DFT results

When aluminum replacing tungsten at the pure edge (1/2)⟨111⟩ dislocation in cubic W [Im-3m] (slip vector 1/2⟨111⟩ on (110), line sense along ⟨112⟩, one defect per 7.7 Å of dislocation length) is calculated with RPBE on PBEsol geometries (remark: the same calculation in r2SCAN missed its lab check), the dislocation binding energy Eb (Eb > 0 means attraction) is 0.71 eV.

When Pt substituting for Si at the Lomer dislocation in cubic Si [Fd-3m] (Burgers vector 1/2⟨110⟩, line along ⟨110⟩, glide plane (001), core structure: 5/7 ring, one defect per 15.4 Å of line) is calculated with r2SCAN (remark: this method missed its lab check; the crystal between the cell's cores is strongly sheared), the Eb to the dislocation (Eb > 0 attractive), EF − E_VBM = 0.21 eV is 1.12 eV and the Eb to the dislocation (Eb > 0 attractive), EF − E_VBM = 0.54 eV is 1.16 eV.

When nitrogen replacing carbon at the silicon-core 90° Shockley partial basal dislocation in hexagonal CSi [P63mc] (4H polytype, Burgers vector 1/3⟨1-100⟩, line along ⟨11-20⟩, glide plane (0001), core structure: glide set, with the double-period reconstruction, one defect per 12.3 Å of line) is calculated with dielectric-dependent r2SCAN hybrid on r2SCAN geometries (remark: the same calculation in r2SCAN missed its lab check in Si), the segregation energy to the dislocation for charge state +1, sign chosen so that positive means attraction is 0.37 eV.

We ran r2SCAN on Fe substituting for Ga at the Ga core of a 90° Shockley partial in cubic AsGa [F-43m] (Burgers vector 1/6⟨112⟩, line along ⟨110⟩, glide plane (111), core structure: glide set, with the double-period reconstruction, one defect per 16.0 Å of line) (remark: this method missed its lab check in Si; includes the potential of a charged line, which depends on the cell) and found that its segregation energy to the dislocation for charge state -1, sign chosen so that positive means attraction is 0.09 eV.

We ran r2SCAN on PBEsol geometries on V on Ru's site at the prismatic ⟨a⟩ edge dislocation in Ru [P63/mmc] (Burgers vector 1/3⟨11-20⟩, line along [0001], glide plane (1-100), one defect per 8.5 Å of line) (remark: this method missed its lab check in other metals) and found that its dislocation binding energy Eb (Eb > 0 means attraction) is 0.54 eV.

When Zn_Ge at the 30° Shockley partial in cubic Ge [Fd-3m] (Burgers vector 1/6⟨112⟩, line along ⟨110⟩, glide plane (111), core structure: glide set, with its core atoms paired along the line, one defect per 16.1 Å of line) is calculated with dielectric-dependent r2SCAN hybrid on r2SCAN geometries (remark: the same calculation in r2SCAN missed its lab check in Si; an electronic state is unsure), the segregation energy to the dislocation for charge state -2, sign chosen so that positive means attraction is 0.37 eV.

We ran r2SCAN on PBEsol geometries on substitutional Cu on the Rh site at the 1/2⟨110⟩ 60° dislocation in cubic Rh [Fm-3m] (slip vector 1/2⟨110⟩ on (111), line sense along ⟨110⟩, one defect per 8.0 Å of dislocation length) (remark: this method missed its lab check in other metals) and found that its dislocation binding energy Eb (Eb > 0 means attraction) is 0.36 eV.

We ran PBEsol on substitutional Au on the Ir site at the 1/2⟨110⟩ 60° dislocation in cubic Ir [Fm-3m] (slip vector 1/2⟨110⟩ on (111), line sense along ⟨110⟩, one defect per 8.1 Å of dislocation length) (remark: the same calculation in r2SCAN missed its lab check in other metals) and found that its dislocation binding energy Eb (Eb > 0 means attraction) is 0.76 eV.